Simulation summary

wurtzite copper(I) hydride / revPBE / ΔH_f 0.19 eV per atom [experimental value: formation enthalpy = 5.1 kcal/mol (298 K)]